SiO2 on biaxially strained Si0.75Ge0.25(001) (in-plane lattice constant of Si), Si dangling bond (backed by two Si and one Ge, a centre of the Pb family) with P in place of the Si near the interface, depth in Si0.75Ge0.25 = 0.9 Å, relative to interface 1 | DFT-HSE06 (remark: one site in one model; shallow levels aren't counted) | stable charge across the gap of Si0.75Ge0.25: 0.00 e
N on Si's site with added H near the interface of pseudomorphic Si0.75Ge0.25 on Si(001), depth in Si0.75Ge0.25 = 7.9 Å, relative to interface 1 | TASK (remark: one site in one model; shallow levels aren't counted; the passivant doesn't stay bonded at the defect) | stable charge across the gap of Si0.75Ge0.25: 0.00 e
B at the Si site with added H near the interface of a HfO2/SiO2 bilayer on Si0.75Ge0.25(001) strained to match Si, 0.0 Å into Si0.75Ge0.25 from interface 1 (top (001) face of Si0.75Ge0.25, in contact with SiO2) | DFT-r2SCAN (remark: one site in one model; shallow levels aren't counted) | stable charge across the gap of Si0.75Ge0.25: 0.00 e